BEEF-vdW predicts that tetragonal Nb2Rh (space group I4/mcm, no. 140) has a volume per atom of 17.4 A^3/atom.

HSE06 predicts that cubic KCaIrH6 (space group F-43m, no. 216) has a B_0 of 40 GPa.

MACE-MPA-0 (machine-learned potential) predicts that trigonal Nb3Co2Cu (space group P-3m1, no. 164) (+2% uniaxial strain along [11-20], other dimensions held) has a strain energy of 4.696 meV atom⁻¹ and an axial stress under uniaxial loading (tensile positive) of 5.085 GPa.

M06-SX predicts that triclinic BiSb3P4O4 (space group P1, no. 1) has a computed minimum direct band gap of 1.753 eV.

r2SCAN gives tetragonal InSn (space group P4/mmm, no. 123) (+1% uniaxial strain along [100]) (remark: doubtful: the k-mesh, or the interpolation on it, may be too coarse) a length of lattice vector c of 5.240 Å, a mass per unit volume of 7.169 g/cm3, a mean nearest-neighbour distance of 3.194 Å, a shortest bond length from Sn to its first coordination sphere of 3.194 Å, a longest Sn–X distance (X = first-shell neighbor) of 3.468 Å and an average strain perpendicular to the loading direction of -0.258 %.

r2SCAN predicts that tetragonal LaIrGe2Si (space group I4mm, no. 107) has a phonon-limited in-plane resistivity ρ_ab at 300 K of 26.46 μΩ cm, a c-axis electron-phonon resistivity at 300 K of 19.43 μΩ cm, an EPC constant λ of 0.387 and an electron mean free path (EMFP) at 300 K of 8.767 nm.

mBJ gives cubic Na2TiTeO6 (space group Fm-3m, no. 225) a threshold energy for strong absorption (10 per micrometer) of 3.935 eV, a R at 589 nm of 11.61 %, an index of refraction at 589 nm of 2.033, a 589 nm extinction coefficient of 0.000, an index of refraction at 193 nm of 1.642 and a 193 nm extinction coefficient of 0.950.

PBEsol predicts that tetragonal AgGaSn2 (space group P4/mmm, no. 123) (remark: without LO-TO splitting) has an ω_max(Γ) of 120 cm-1.